Within r²SCAN+rVV10, the band of the O-H stretch of hydrogen-bonded OH bonded to Si (the lower in wavenumber of 2 such; one mode per cell) at the reacting site after the step O-H* + SiMe3(OEt) → O-SiMe2(OEt)* + CH4 on α-cristobalite SiO2(101) surface with 4.9 single silanol groups per nm² (A_cell = 1.6 nm²) (remark: such values missed their lab check in r2SCAN+rVV10; the product may have lower forms) is found to have a harmonic vibrational wavenumber ν̃ of 3434 cm⁻¹ and a harmonic wavenumber ν̃ of the deuterated analogue (D instead of H) of 2503 cm⁻¹.